Computed values

Calculations on the point defect N_{O} in HfO2 (Pca21, #29) (on the O site with 3 Hf neighbours at a mean 2.10 Å, net spin 1 μB at charge +4 and 0 μB at charge +3) with hybrid DFT (HSE06) (remark: it has rearranged away from the named sites; one charge is never the lowest (negative U)) yield a transition level (+4/+3) above Ev of 0.93 eV and a transition level (+4/+3) below Ec of 5.16 eV.

Calculations on the point defect Ta_{Al} in Ga3AlP4 (P-43m, #215) (an ordered alloy) with G0W0@r2SCAN + r2SCAN relaxation energies (remark: spin-orbit coupling matters here, and is left out; less sure for a partly filled d or f shell; not converged with the cell's size; not checked against measurements) yield a double donor level (+2/+1) above Ev of 0.65 eV.

Calculations on Cr on Ge's site in rutile GeO2 (P42/mnm) (net spin 1 μB at charge +1 and 2 μB at charge 0) with DFT (r2SCAN) (remark: one charge would lose its carrier to a band; this method missed its lab check) yield a donor level (+1/0) above Ev of -0.01 eV and a donor level (+1/0) below Ec of 2.51 eV.

With hybrid DFT (HSE06), we obtain for the point defect Re_{Zr} in HfZrO4 (P21, #4) (an ordered alloy) (remark: spin-orbit coupling matters here, and is left out; less sure for a partly filled d or f shell; the host's gap may be too narrow) an acceptor level (0/-1) above Ev of 4.42 eV and an acceptor level (0/-1) below Ec of 1.32 eV.

With hybrid DFT (HSE06), we obtain for the point defect Re_{In} in InAl3As4 (P-43m, #215) (an ordered alloy) (remark: spin-orbit coupling matters here, and is left out; less sure for a partly filled d or f shell; a charge may not be stable) a double donor level (+2/+1) above Ev of 0.17 eV and a double donor level (+2/+1) below Ec of 1.98 eV.

Calculations on the point defect Cr_{Al} in luzonite Ga3AlAs4 (P-43m, #215) (an ordered alloy) with r2SCAN with HSE06 band edges (remark: less sure for a partly filled d or f shell; a charge may not be stable; this method missed its lab check) yield a double acceptor level (-1/-2) above Ev of 1.57 eV and a double acceptor level (-1/-2) below Ec of 0.10 eV.

Calculations on the point defect F_{i} in CdTe with r2SCAN+rVV10 with HSE06 band edges (remark: a lower state may be missing; spin-orbit coupling matters here, and is left out) yield a transition level (+1/-1) above Ev of 0.14 eV and a transition level (+1/-1) below Ec of 1.44 eV.

With DFT (r2SCAN), we obtain for Co interstitial in a-La2O3 (mean over cells' lowest sites) (remark: not checked against measurements; a learned potential made the glass; charge or spin leaves the guest in some cells; an electronic state is unsure) a triple donor level (+3/+2) above Ev of 0.63 eV.